## monoclinic HfO2(010) between Pt(111) electrodes, Pt atom (bonded to 1 C at 1.98 Å, 6 Pt at 2.70 to 3.08 Å and 1 Hf at 3.06 Å; bonded to the added C; 0.3 Å outside the electrode's outer plane) at C on O's site (1.3 Å outside the electrode's outer plane) in a stack
LAK ΔSCF on r2SCAN geometries results
remark: atoms' shifts narrowly missed their lab check; one small model of the interface; atoms move off their sites
core-level Pt 4f binding-energy shift (relative to the mean line inside the electrode without the defect): 0.75 eV